First-principles data

According to HISS, the Au5Ca6Pd(010) surface (space group Cmmm) (15.1 Å thick layer) has an electron work function of 2.89 eV.
At the HISS level, Au substituting for Ag (next to 1 Ag and 11 Pt) in Pt13Ag3 (space group Amm2) (1 in 6) shows a mean density of states in a window of roughly ±0.4 eV centred on E_F of 0.786 states/eV per atom.